S substituting for Se (site 1 of 3) in HgCd5Se3Te3 (space group P3m1) (1 in 9) was studied in DFT-HSE06 (remark: doubtful: it includes the strain energy of another functional's geometry), where its substitution energy equals 0.2 eV.

Within DFT-r2SCAN, a neutral Ge monovacancy (next to 6 Co and 3 Mn) in manganese cobalt germanide MnCoGe (space group P31m) (27-atom cell) (remark: doubtful: it relaxed to a cell whose proportions differ from the given one's by over 8%) is found to have a density of states within about 0.4 eV of the Fermi level of 0.324 states/eV per atom, a spin polarisation near the Fermi level of -16.54 %, a net spin moment of the cell of 41.92 μB and a largest spin moment on one atom of 3.707 μB.

Within DFT-HSE06, the (111) surface plane of Ca2Rh intermetallic (space group Fm-3m) (11.8 Å film) is found to have a density of states within about 0.2 eV of the Fermi level of 0.700 states/eV per atom.

Ta substituting for W in WMo5Co7 intermetallic (space group R3m) (1 in 4) was studied in DFT-r2SCAN, where its density of states within about 0.4 eV of the Fermi level equals 1.061 states/eV per atom, its spin polarisation near the Fermi level equals -21.54 %, its net spin moment of the cell equals 45.82 μB and its largest spin moment on one atom equals 1.863 μB.

A sheet of ScOBr (space group Pmmn) (1 layer) was studied in r²SCAN+D3(BJ), where its electron affinity equals 3.9 eV.

Within DFT-PBEsol, a neutral Zn vacancy in Y3PdZn3Si2 (space group P31m) (27-atom cell) is found to have a density of states within about 0.4 eV of the Fermi level of 0.435 states/eV per atom.

Within rev-vdW-DF2, ordered Nb3Se1.5S0.5 (space group Amm2) is found to have an energy of formation of -0.7 eV/atom.

the sodium gold zirconium telluride NaAu3ZrTe4 (space group P-43m) was studied in DFT-r2SCAN, where its lattice constant a equals 6.549 Å.

A neutral Hf monovacancy (next to 6 S) in a sheet of SnHf2S5Se (27-atom cell) was studied in MS-B86bl (remark: doubtful), where its ionization energy equals 6.2 eV.

Within DFT (LDA), Sb substituting for S in KHS (potassium hydrosulfide) (space group Cmcm) (1 in 8) is found to have a net spin moment of the cell of 1 μB and a largest spin moment on one atom of 0.625 μB.

Within rSCAN, Cd2Mg2AsSe2I (space group P1) (remark: doubtful: it includes the strain energy of another functional's geometry) is found to have an energy of formation of -0.9 eV/atom.

Neutral antisite Sc on the Pt sublattice in ScPt2Zn intermetallic (space group P63/mmc) (32-atom cell) was studied in DFT-HSE06, where its density of states within about 0.4 eV of the Fermi level equals 0.368 states/eV per atom.